First-principles data

HSE06-D3(BJ)//r²SCAN+rVV10 predicts that the reaction O-H* + Hf(NMe2)4 → O-Hf(NMe2)3* + HNMe2 (Hf(NMe2)4 = tetrakis(dimethylamido)hafnium) at a full inhibitor layer of pyrrole (bound by pyrrole + OH* → C4H4N* + H2O; 3.3 per nm²), less one molecule per cell, on amorphous HfO2 with 6.7 OH per nm² (1.19 nm² cell) (remark: not checked against measurements; one patch of a glass that a learned potential made; the top may be a constrained point on the way into the layer) has an activation barrier (from the adsorbed state) of 0.36 eV.

optB88-vdW//r²SCAN+rVV10 predicts that the reaction HfCp(NMe2)3 → C11H22HfN3* + H* (by C-H scission; HfCp(NMe2)3 = (cyclopentadienyl)tris(dimethylamido)hafnium) on bare Pnma-NiSi(010) (b < a, c) (1.13 nm² cell) (remark: r2SCAN+rVV10 missed its lab check on barriers; crowded by its periodic images; the slab has a lower form) has an activation barrier (from the adsorbed state) of 1.35 eV and a transition-state energy (relative to the separated reactants) of -0.52 eV.